Formula & Space group & Case & Functional & Remark & Formation enthalpy [eV atom⁻¹] \\
\hline
Si$_2$GeSSe$_5$ & P3m1 & - & r2SCAN & doubtful: it includes the strain energy of another functional's geometry & -0.31 \\
NbV$_4$W & F$\bar{4}$3m & - & HSE06 & - & -0.14 \\
TiMoC$_2$ & R3m & - & SevenNet-0 (machine-learned potential) & - & -0.46 \\
KTlH2F4 & I422 & - & HSE06 & - & -2.06 \\
ZnGa$_2$STe$_3$ & P1 & - & MS-B86bl & - & -0.42 \\
Al$_4$AsGaInN$_5$ & Cm, #8 & - & HSE06 & - & -0.79 \\
ScPtCuIn & F$\bar{4}$3m & - & r2SCAN & - & -0.73 \\
HfNbN$_2$ & P$\bar{3}$m1 & 2 + 2 superlattice & HSE06 & doubtful: it includes the strain energy of another functional's geometry & -1.47 \\
LaBiCu$_2$O$_2$Te$_2$ & P4mm & - & PBEsol & - & -1.23 \\
CoNiHg$_2$ & P4/mmm & - & LDA & not the ground state; doubtful: it relaxed to a cell whose proportions differ from the given one's by over 8% & 0.25 \\
ScZrNi$_2$ & P4/mmm & - & r2SCAN & - & -0.40 \\
Ta$_2$Si$_3$C$_5$ & P3m1 & - & SCAN & doubtful: it includes the strain energy of another functional's geometry & -0.02 \\
PtCuZn & I4mm & - & PET-OMat-S (machine-learned potential) & - & -0.30 \\
HfVCN & P$\bar{6}$m2 & - & HSE06 & doubtful: it includes the strain energy of another functional's geometry & -0.95 \\
In$_2$ZnZrN$_4$ & Pm & - & RPA@r²SCAN & - & -0.45 \\
CuCo$_2$Al$_3$ & P4/mmm & - & MS-B86bl & - & -0.51 \\
InGaSeTe & P3m1 & - & r²SCAN+D3(BJ) & - & -0.50 \\
K$_2$ScH$_5$ & P4/mmm & - & SevenNet-0 (machine-learned potential) & - & -0.27 \\
AuCa$_2$N & R-3m & - & PBEsol & - & -0.79 \\
YScIn$_2$N$_4$ & P2/m & - & PET-OMat-S+D3(BJ) (machine-learned potential) & - & -0.93 \\
VNb$_2$CN$_2$ & Amm2 & - & r2SCAN & - & -0.94 \\
NaAuBaTeSe & P2 & - & LDA & doubtful: it includes the strain energy of another functional's geometry & -1.04 \\
Ta$_8$Co$_2$SiGe & P422 & - & LDA & - & -0.40 \\
HfNbCSb & P6$_3$mc & - & HSE06 & - & -0.72 \\